According to r2SCAN, Ga4Zn2Se5S3 in P21 has a binding energy of a hydrogen-like donor of 29.9 meV, an orbital radius of a hydrogen-like donor of 25.2 Å and a static permittivity that screens a point charge of 9.5.
At the r2SCAN+rVV10 level, Bi2LiNaSe4 in R3m shows a binding energy of a hydrogen-like donor of 5.6 meV, an orbital radius of a hydrogen-like donor of 37.8 Å and a static permittivity that screens a point charge of 35.8.
At the r2SCAN level, BiBaCsTeO6 in F-43m shows a binding energy of a hydrogen-like donor of 3.1 meV, an orbital radius of a hydrogen-like donor of 54.7 Å and a static permittivity that screens a point charge of 42.7.
At the r2SCAN+rVV10 level, ordered Mg0.5Cd0.5S in R-3m shows a binding energy of a hydrogen-like donor of 13.3 meV, an orbital radius of a hydrogen-like donor of 27.2 Å and a static permittivity that screens a point charge of 19.6.
At the r2SCAN+rVV10 level, MgCaP8 in P-1 shows a binding energy of a hydrogen-like donor of 53.0 meV, an orbital radius of a hydrogen-like donor of 10.1 Å and a static permittivity that screens a point charge of 13.4.
At the r2SCAN level, NaSrBO3 (sodium strontium orthoborate) in P21/c shows a binding energy of a hydrogen-like donor of 159.14 meV, an orbital radius of a hydrogen-like donor of 5.4 Å and a static permittivity that screens a point charge of 9.1.
According to r2SCAN+rVV10, Zn2Hg2TeSe3 in C2 has a binding energy of a hydrogen-like donor of 2.4 meV, an orbital radius of a hydrogen-like donor of 181.3 Å and a static permittivity that screens a point charge of 16.3.
At the PBEsol level, ZnS in P6422 shows a binding energy of a hydrogen-like donor of 9.8 meV, an orbital radius of a hydrogen-like donor of 49.5 Å and a static permittivity that screens a point charge of 14.8.
At the r2SCAN+rVV10 level, Cu6Ga6Te5Se7 in P1 shows a binding energy of a hydrogen-like donor of 6.5 meV, an orbital radius of a hydrogen-like donor of 87.3 Å and a static permittivity that screens a point charge of 12.7.
According to r2SCAN, InAg2BSe4 in I-4 has a binding energy of a hydrogen-like donor of 12.8 meV, an orbital radius of a hydrogen-like donor of 49.6 Å and a static permittivity that screens a point charge of 11.3.
At the r2SCAN+rVV10 level, Cd2Hg2MgSe5 in I-4m2 shows a binding energy of a hydrogen-like donor of 5.5 meV, an orbital radius of a hydrogen-like donor of 97.4 Å and a static permittivity that screens a point charge of 13.5.
According to r2SCAN, Zn3(BO3)2 in Pnnm has a binding energy of a hydrogen-like donor of 57.7 meV, an orbital radius of a hydrogen-like donor of 11.0 Å and a static permittivity that screens a point charge of 11.5.
According to r2SCAN, In3YS6 in P21/m has a binding energy of a hydrogen-like donor of 8.14 meV, an orbital radius of a hydrogen-like donor of 44.1 Å and a static permittivity that screens a point charge of 20.0.
According to r2SCAN+rVV10, Al8Ga8GeSi3Sb8Te4 in P222 has a binding energy of a hydrogen-like donor of 13.7 meV, an orbital radius of a hydrogen-like donor of 39.0 Å and a static permittivity that screens a point charge of 13.4.
At the r2SCAN level, Al5In4As9 in I-4m2 shows a binding energy of a hydrogen-like donor of 8.4 meV, an orbital radius of a hydrogen-like donor of 70.8 Å and a static permittivity that screens a point charge of 12.0.
According to r2SCAN+rVV10, GaZnHgAgSe4 in I-4 has a binding energy of a hydrogen-like donor of 5.2 meV, an orbital radius of a hydrogen-like donor of 101.4 Å and a static permittivity that screens a point charge of 13.7.